DFT results

According to transition-state theory on r2SCAN+rVV10, pentakis(dimethylamido)tantalum adsorbed on a full inhibitor layer of bis(dimethylamino)dimethylsilane (bound by SiMe2(NMe2)2 → SiC6H17N2* + ½ H2; 1.9 per nm²), less one molecule per cell, on pristine Ru(0001) (surface cell area 1.57 nm²) (remark: not checked against measurements; with estimated vibrations) has a Arrhenius activation energy of molecular desorption (250 °C) of 1.14 eV, a log10 of the prefactor of molecular desorption in s⁻¹ (250 °C) of 19.6, a log10 of the rate constant of molecular desorption in s⁻¹ (150 °C) of 6.0, a log10 of the rate constant of molecular desorption in s⁻¹ (250 °C) of 8.6 and a log10 of the rate constant of molecular desorption in s⁻¹ (350 °C) of 10.4.